Simulation summary

According to r²SCAN, an In atom (neighbours O at 2.04, 2.14, 2.28, 2.41 and 2.58 Å; H at 1.78 Å; nearest metal In at 3.14 Å; 1.78 Å from the defect) at an O vacancy with one H 3.6 Å away (charge -1; as H on metal; the missing O was bonded to 2 In and 1 Zn; the metals nearest to the vacant site are Zn at 1.4 Å, Ga at 1.5 Å, In at 2.4 Å, Zn at 2.9 Å and Zn at 3.5 Å) in amorphous InGaZnO4 (cooled at 3 K/ps) (remark: such values missed their lab check, which had only other elements; a learned potential made the glass; metals trap two of the electrons, and in HSE06 such forms are almost never as stable as charge +1) has a quadrupole coupling C_Q of ¹¹⁵In of -326 MHz and a field-gradient asymmetry η of 0.81. At the r2SCAN+rVV10//rev-vdW-DF2 level, the reaction 3 HfCpCl3(g) + 11/2 (CH3)2NNH2(g) → Hf3N4(s) + 3 CpH(g) + 11/2 CH3NCH2(g) + 3/2 H2(g) + 1/2 N2(g) + 9 HCl(g) + 1/2 NH3(g) (remark: this method missed its lab check, putting depositions too far uphill) shows an electronic reaction energy of 8.26 eV, a reaction free energy with each gas at 1 bar (200 °C) of -1.22 eV, a reaction free energy with each gas at 1 bar (300 °C) of -2.79 eV and a reaction free energy with each gas at 1 bar (400 °C) of -4.37 eV. According to GGA-PBEsol, H diffusion along the coincidence interface of W(001) with TiN(001) (matched at 8:9 surface cells, rotated by 45°, TiN strained by -0.2% and -0.2%) (remark: the same calculation in r2SCAN missed its lab check; an idealized interface) has an activation energy including any defect formation (along [010]) of 0.55 eV, an activation energy including any defect formation (along [-100]) of 0.55 eV, an activation energy in the easiest direction minus the bulk's of 0.34 eV and an activation energy in the easiest direction minus the bulk's, plus the segregation energy of -0.84 eV. At the RPBE on r2SCAN+rVV10 geometries level, one Nb atom on free-standing monolayer 1T-HfS2 with two S vacancies, one in each face and as close as they can be (remark: not checked against measurements) shows a barrier to pass through the sheet from where it lands of 2.11 eV. At the one-shot HSE06 on r2SCAN+rVV10 orbitals and geometries level, a suspended 6-cation-layer-thick TiO2 membrane cut parallel to the (101) plane of anatase (I41/amd) (2×1 cell, bare, doped with 1 Ba for Ti and 1 O vacancy per 39 Å² cell, dopants in the outermost cation layer) (remark: not checked against measurements; one-shot gaps come out too wide in this compound; the k-mesh can miss a band edge) shows an electron affinity (face near the dopants) of 1.74 eV, an electron affinity (far face) of 4.24 eV and a calculated band gap (counting any surface states) of 4.1 eV. At the r2SCAN molecular dynamics level, the recoil ejection of H from the surface of fully H-passivated, Si-terminated 4H-SiC(0001), one H per top Si (kick along the outward normal to the H atom, which has 1 H-Si bond to the surface and is outermost, 0.98 nm² cell at 0 K, one trajectory after a recoil of 4.075 eV) shows a force pulling the H back (at 2.04 fs) of 3.09 eV/Å, a force pulling the H back (at 4.68 fs) of 2.50 eV/Å, a force pulling the H back (at 8.7 fs) of 0.87 eV/Å and a force pulling the H back (at 13.47 fs) of 0.43 eV/Å. At the r²SCAN level, Ta substituting for Ir at the Σ3 (111)[1-10] symmetric tilt grain boundary in CsCl-type IrAl (substituting on the most open Ir site, one solute atom per 0.62 nm²) (remark: not checked against measurements) shows a segregation energy from a substitutional site in bulk IrAl (negative if bound) of -0.78 eV. At the r²SCAN level, C-doped InSb (F-43m, 4.5×10²⁰ cm⁻³, 3.12% of Sb sites substituted) (periodic array of neutral dopants, at the undoped r2SCAN+rVV10 lattice) (remark: not checked against measurements) shows a mean linear lattice strain if the cell were freed of -0.750 %, a linear lattice strain per dopant density of -16.64 Å³ and a calculated change in the band gap from the dopants' lattice strain alone of 0.137 eV. At the r²SCAN level, Sn on In's site near the interface of amorphous Al2O3 on amorphous In3GaZn2O8 (0.0 Å into the amorphous Al2O3 from interface 1, at a site bonded to 5 O, Fermi level at the VBM of amorphous In3GaZn2O8, against grey Sn and tetragonal In) (remark: one site in one model; not checked against measurements) shows a formation energy (charge +1) of -1.20 eV. At the RPBE//rev-vdW-DF2 level, the reaction ScCp3* → Sc(cyclo[CCHCHCHCH])Cp2* + H* on Al/Sc-terminated Al3Sc(111) precovered with 2.5 (Cp) per nm² (2.03 nm² cell) (remark: the surface itself rearranges; any barrier to entering the layer is left out; only an estimate, as no saddle converged) shows an energy of the transition state relative to the gas-phase reactant of 1.87 eV. According to DD-RSH-CAM, a La-on-Zn substitution in sphalerite (ZnS) (remark: this charge state isn't settled) has a distance from the La atom to its nearest neighbour, S (charge +1) of 2.65 Å, a displacement of the La atom from the lattice site (charge +1) of 0.28 Å, a distance from the La atom to its nearest neighbour, S (charge 0) of 2.65 Å and a displacement of the La atom from the lattice site (charge 0) of 0.79 Å. According to LDA on r2SCAN+rVV10 geometries, a vacuum-separated Hf0.5Zr0.5O2 (001) slab containing 6 cation planes and constructed from the non-centrosymmetric orthorhombic structure (space group Pca2_1) (polar axis c, Hf and Zr in alternate planes, 1×2 cell, with 2 × (OH⁻ added on the positive face and H⁺ added on the negative face), doped with 1 Be for Hf and 1 O vacancy per 53 Å² cell, dopants in the outermost cation layer at the polarization's negative face) (remark: not checked against measurements; includes a lasting rearrangement of the host; sensitive to the arrangement of H) has a change on doping in the vacuum-level step (polarization's positive face minus polarization's negative face) of -0.27 eV. According to r²SCAN, a Si-on-Ga substitution paired with a vacant Ga site in 3C-GaP (in its lowest form at each charge) (remark: not checked against measurements) has a transition level above valence band (-1/-2) of 0.66 eV, a pressure coefficient of the transition level's height above the valence band (-1/-2) of -6 meV/GPa and a pressure coefficient of the transition level's depth below the conduction band (-1/-2) of -13 meV/GPa. At the r2SCAN+rVV10 level, HfO2, tetragonal, S.G. P42/nmc, cation sites 12.5% Sc and 6.25% Mo (stress-free, one quasi-random Hf26Sc4Mo2O64 cell) (remark: not checked against measurements; the tetragonal cell is distorted, and is tetragonal only on average) shows a Hill bulk modulus of 216 GPa and a Hill shear modulus of 73 GPa. At the r2SCAN ΔSCF level, a Ga atom (with a share of the trapped electrons; neighbours O at 1.88, 1.88 and 1.89 Å; nearest metal Ga at 2.39 Å; 1.35 Å from the defect) at an O vacancy (charge 0; the missing O was bonded to 3 Ga; nearest metals Ga at 1.4 Å, Ga at 1.9 Å, Ga at 2.7 Å, Zn at 3.2 Å and Ga at 3.5 Å) in a-Ga-Zn-O (cation ratio Ga:Zn = 2:1) (remark: not checked against measurements; a learned potential made the glass) shows a core-level Ga 2p binding-energy shift (relative to its element's mean in the defect-free film) of -0.69 eV. At the HSE level, substitutional Au paired with substitutional Sn in Si-I (charge +1, spin 1, about C3v symmetry, nucleus: Sn with 3 Si at 2.54 Å and 1 Au at 2.70 Å, part of the defect, 2.7 Å from the atom with the most spin) (remark: the ground state is unsure) shows a net spin on the atom (in its Voronoi cell) of 0.011 electrons, a net s spin on the atom (in its PAW sphere) of -0.003 electrons, a net d spin on the atom (in its PAW sphere) of 0.009 electrons and a net f spin on the atom (in its PAW sphere) of 0.001 electrons. According to B3LYP-D4/C-PCM, Si-H oxidation in SiH(SiH3)2-H by H2O2 with HF in water (Si cluster model) (3 further explicit waters, etchant at 1 mol/L, its parts already together, one-step oxidation) (remark: this method missed its lab check) has a Gibbs energy rise at 25 °C (between the two points that set ωB97M-V's barrier) of 136.5 kJ/mol. According to ωB97X-D3(BJ), the product complex of the gas-phase ligand exchange Cu(acac)2 + Si2H6 → CuH(acac) + CH3C(O)CHC(CH3)OSiH2SiH3 (doublet; acac: acetylacetonate) has a net spin population on the first reactant's atoms of 0.73. At the r2SCAN with HSE06 band edges level, a Be-on-Hf substitution in ordered Hf0.5Zr0.5O2 (P2_1, monoclinic) (an ordered alloy) (remark: a further charge may be stable) shows a highest stable charge of 0.00 e and a lowest stable charge of -2 e. According to r²SCAN, an O atom (bonded to 3 Ga and 1 Zn; 3.71 Å from the defect) at an O vacancy holding one H (charge -1; as H on metal; the missing O was bonded to 1 In, 1 Ga and 2 Zn; nearest metals Zn at 1.9 Å, Zn at 2.0 Å, Ga at 2.2 Å, In at 2.2 Å and Ga at 3.4 Å) in amorphous In-Ga-Zn oxide (In:Ga:Zn = 1:4:1) (remark: such values missed their lab check; a learned potential made the glass; metals trap two of the electrons, and in HSE06 such forms are almost never as stable as charge +1; includes a lasting rearrangement of the glass) has a quadrupole coupling C_Q of ¹⁷O of 4.37 MHz and a field-gradient asymmetry η of 0.30. According to r²SCAN, In_Hf defect near the interface between amorphous HfO2 and the amorphous In3GaZn2O8 beneath it (5.6 Å into the amorphous HfO2 from interface 2, at a site bonded to 6 O) (remark: one site in one model; involves a charge at which the stack's own anions bond to each other; the same calculation in HSE06 missed its lab check) has an effective correlation energy U (charge 0) of -0.10 eV. At the ωB97M-V/SMD//B3LYP-D4 level, the aqueous cleavage of the Ti-N bond of Ti(OOH)(OH)2-NHTi(OH)3 (a cluster model of titanium nitride in peroxide) by H3PO4 (3 further explicit waters, etchant at 1 mol/L, a path on which the metal first binds the new group) (remark: this method missed its lab check; includes the metal's uptake of water; the metal may hold too few waters; forms with a further bridge, which can be much lower, were left out) shows a Gibbs energy of the reactant complex relative to the separated reactants (25 °C) of -45.3 kJ/mol, a Gibbs energy of the first transition state relative to the separated reactants (Ti-O forms, 25 °C) of -15.5 kJ/mol, a Gibbs energy of the intermediate relative to the separated reactants (with the bond whole and a new group other than water on the metal, 25 °C) of -49.8 kJ/mol, a Gibbs energy of the second transition state relative to the separated reactants (Ti-N breaks and H transfer, 25 °C) of -18.6 kJ/mol and a Gibbs energy of the product complex relative to the separated reactants (25 °C) of -133.3 kJ/mol. According to r2SCAN+rVV10, the reaction In-O + NH3 → In-NH2 + H-O of one molecule with one In-O bond in a-In2O3 (at one 2.15 Å bond picked as typical, with the attacked In bonded to 5 O, and the leaving O to 4 In at angles of 99°, 102° and 107° to the bond, with the molecule beside it, before it reacts) (remark: a learned potential made the glass; other bonds change too) has a distance from the attacked In to the leaving O of 2.07 Å, a distance from the attacked In to the molecule's N of 3.08 Å, a distance from the molecule's N to the transferred H of 1.08 Å and a distance from the leaving O to the transferred H of 1.42 Å. According to HSE06 ΔSCF on r2SCAN+rVV10 geometries, an N atom (bonded to 3 Si) of intact adsorbed trisilylamine on clean monoclinic HfO2(001) slab (coverage 0.95 per nm²) (remark: not checked against measurements; the surface is metastable, as it has a lower form; at best metastable, as a reacted form is lower; a bond of the surface opens) has a core-level N 1s binding-energy shift (relative to N bonded to 3 Si in gaseous SiH3(NSi2H6)) of -0.51 eV. According to r2SCAN+rVV10, a Cl atom (in ClOW; bonded to W, and to W of the surface) of reacted WOCl4 (split into ClOW (on W) and 3 × Cl (on W)) on bare W(110) slab (coverage 0.88 per nm²) (remark: other products may be lower) has a bond length Cl-W of 2.37 Å, a bond length Cl-W (to the surface) of 2.67 Å and a height above the adsorbate-free surface's top heavy atom of 2.8 Å. According to HSE06 ΔSCF on r2SCAN+rVV10 geometries, a Hf atom (bonded to 4 N, and to O of the surface) of intact adsorbed Hf(NEtMe)4 on amorphous SiO2 with 4.1 F atoms/nm² (coverage 0.69 per nm²) (remark: not checked against measurements; one small patch, and a learned potential made the glass; the surface is metastable, as it has a lower form; less sure for a transition metal in a compound) has a core-level Hf 4f7/2 binding-energy shift (relative to Hf bonded to 4 N in gaseous Hf(NEtMe)4) of 1.12 eV. At the rev-vdW-DF2 level, SiH2Cl2* ⟶ SiHCl2* + H* on a 3.4 nm⁻² EtCp-precovered, Si-terminated CoSi2(111) surface (1.49 nm² cell) (remark: this method missed its lab check on clean surfaces' barriers; the layer has a lower arrangement that the search missed; the barrier may be too high, as the path starts above the reactants' lowest state; DFT didn't follow the whole path; the clean surface's cell may differ in width; the clean surface's value is doubtful) shows an energy of the transition state less that on the clean surface, both relative to the gas of 0.63 eV. At the GGA-PBEsol level, P on Al sites at the coincidence-matched interface of N-terminated wurtzite AlN(000-1) with NiAl(110) (one solute atom per 0.93 nm², matched at 8:11 surface cells, rotated by 12.4°, AlN strained by 3.7% and -2.7%) (remark: not checked against measurements; an idealized interface, with no sites tried inside the AlN) shows a segregation energy from a substitutional site in bulk NiAl (negative if bound) (most stable site) of -0.82 eV. At the r²SCAN level, a freestanding (110) thin film (t = 2.94 nm) of MoSi2 (I4/mmm, tetragonal) (13 atomic layers, with 5.6 H atoms/nm² adsorbed in an ordered layer on the top face, 300 K, current along [1-10]) (remark: not checked against measurements) shows a ballistic conductance per width (Fermi level shifted by -0.2 eV) of 8.29 G₀/nm, a ballistic conductance per width (Fermi level shifted by -0.1 eV) of 7.60 G₀/nm, a ballistic conductance per width (Fermi level shifted by +0.1 eV) of 8.98 G₀/nm and a ballistic conductance per width (Fermi level shifted by +0.2 eV) of 8.68 G₀/nm. According to RPBE on rescaled r2SCAN geometries, C trapped at a vacancy of Ni in NiSi (Pnma) (C next to 4 Si and 1 Ni) (remark: not checked against measurements) has a binding energy of interstitial C to the vacancy (positive if they attract, without zero-point energy) of 1.68 eV and a binding energy of interstitial C to the vacancy (positive if they attract, with zero-point energy from r2SCAN) of 1.68 eV. At the r²SCAN level, BAs (F-43m) with a substitutional sulfur concentration of 2.3×10²¹ cm⁻³ (6.25% of the arsenic sublattice) (periodic array of neutral dopants, at the undoped r2SCAN lattice, no spin-orbit coupling) (remark: not checked against measurements) shows a shift of the valence band edge on doping (aligned at the host's cores) of -0.166 eV, a spectral weight kept by the valence band edge of 97 %, a share of the valence band edge on S of 2.3 %, a shift of the conduction band edge on doping (aligned at the host's cores) of -0.163 eV, a spectral weight kept by the conduction band edge of 96 % and a share of the conduction band edge on S of 7.4 %. At the LC-ωPBE-D3(BJ)/SMD//B3LYP-D4 level, the aqueous cleavage of the W-O bond of WO2(OH)-OWO2OH (a cluster model of WO3) by H3PO4 (2 further explicit waters, etchant at 1 mol/L, a path on which the metal first binds the new group) (remark: this method missed its lab check; the change with temperature is unreliable; the metal has fewer neighbors than in many solids, so may react far more easily than its film; the metal may hold too few waters; ωB97M-V's barriers on metals are below measured ones; forms with a further bridge, which can be much lower, were left out) shows a log10 of the Eyring rate per bond in s⁻¹ (80 °C, 1 mol/L of etchant) of 7.4 and a log10 of the Eyring rate per bond in s⁻¹ (160 °C, 1 mol/L of etchant) of 8.3.